{"formula": "SnF2", "sg": "Pna21, No. 33", "xc": "r2SCAN", "calculated density [g cm⁻³]": 4.83, "cohesive energy of the solid [eV/atom]": 4.04, "measured": "SnF2 (C2/c): density 4.85 g/cm³ (293 K), cohesive energy 3.81 eV per atom (heats of formation)"}